AlGaN₃Sc (P3m1, #156) by PBE → hole effective mass m_h* harmonically averaged over directions 0.759 m_e
HfO₈SiTi₂ (Pmmm, #47), P = 2.5 GPa by LAK → hole effective mass m_h* harmonically averaged over directions 2.313 m_e
HfO₈Ti₃ (Cmmm, #65), +4.5% biaxial strain parallel to (010) by GFN1-xTB (tight binding) → hole effective mass m_h* harmonically averaged over directions 0.843 m_e, strain energy 38.13 meV atom⁻¹, direction-averaged in-plane stress σ_ip (positive for tension) 12.47 GPa
Pb₂S₆ScTa (C2/m, #12), under uniaxial strain of +1% in the [100] direction, other dimensions fixed by PBE → hole effective mass m_h* harmonically averaged over directions 0.492 m_e, strain energy 0.771 meV atom⁻¹, uniaxial stress σ (positive in tension) 1.167 GPa
AlGaInP₃ (P3m1, #156), +1% biaxial strain parallel to (0001) by PBE → hole effective mass m_h* harmonically averaged over directions 0.239 m_e
CdMnS₂ (Cm, #8) by PBEsol (remark: doubtful) → hole effective mass m_h* harmonically averaged over directions 1.154 m_e
N₄Nb₃Ta (C2, #5), strained +0.75% in shear between [100] and [001] by rVV10 (remark: doubtful: the k-points may have missed a band edge, or a crossing of bands) → hole effective mass m_h* harmonically averaged over directions 0.828 m_e
MgO₆V₂ (C2/m, #12) by LDA → hole effective mass m_h* harmonically averaged over directions 3.318 m_e